{"formula": "scandium cobalt germanide Sc3Co2Ge3", "sg": "Cmcm", "xc": "DFT (r2SCAN)", "formation energy [eV/atom]": -0.73}
{"formula": "erbium rhodium germanide Er2Rh12Ge7", "sg": "P-6", "xc": "DFT (r2SCAN)", "formation energy [eV/atom]": -0.75}
{"formula": "ScNbO4", "sg": "P21/c", "xc": "hybrid DFT (HSE06)", "formation energy [eV/atom]": -3.20}
{"formula": "chromium zirconium oxide Cr2ZrO8", "sg": "P-3m1", "xc": "DFT (r2SCAN)", "formation energy [eV/atom]": -2.27}
{"formula": "Y2OS2", "sg": "P21/c", "xc": "r2SCAN+D4", "formation energy [eV/atom]": -2.99}
{"formula": "MgAuZn2", "sg": "I4/mmm", "xc": "DFT (r2SCAN)", "formation energy [eV/atom]": -0.26}
{"formula": "TaZn2 intermetallic", "sg": "P63/mmc", "xc": "DFT (r2SCAN)", "formation energy [eV/atom]": -0.16}
{"formula": "Cu18MgSc17O36", "sg": "P-3m1", "xc": "r2SCANh", "formation energy [eV/atom]": -2.59}